Computed values

compound; system; method; remark; result
H-terminated Ge(100)-(2×1) (one H per dimer atom); etch step (*Ge)2(*GeH)Ge• + HCl(g) → (*Ge)2(*GeH)GeCl + H(g) (the dangling bond taking Cl from HCl), in-plane cell area of 1.28 nm²; HSE06-D3(BJ)//r2SCAN+rVV10 with a ωB97M-V cluster correction; not checked against measurements; "adsorption energy before reaction (negative if bound) -0.21 eV; reaction energy (from the separated reactants to the separated products) 0.79 eV; reaction energy (from the separated reactants to the adsorbed products, before desorption) 0.87 eV; desorption energy of the gaseous product -0.08 eV"
α-cristobalite SiO2(101) with 4.9 single silanols per nm²; "reaction O-Ta(NMe2)2(OH)2* + H2O → O-Ta(NMe2)(OH)3* + HNMe2 (co-reactant's ligand exchange; following O-H* + Ta(NMe2)5 → O-Ta(NMe2)4* + HNMe2 and then O-Ta(NMe2)4* + H2O → O-Ta(NMe2)3(OH)* + HNMe2 and then O-Ta(NMe2)3(OH)* + H2O → O-Ta(NMe2)2(OH)2* + HNMe2; the grafted Ta is bonded to one O and one OH of the surface), 1.63 nm² cell"; HSE06-D3(BJ)//r2SCAN+rVV10; not checked against measurements; "adsorption energy before reaction (negative if bound) -0.74 eV; reaction energy (from the separated reactants to the separated products) -0.07 eV; reaction energy (from the separated reactants to the separated products, at the best site found) -0.38 eV; reaction energy (from the separated reactants to the adsorbed products, before desorption) -1.38 eV; desorption energy of the gaseous product 1.31 eV"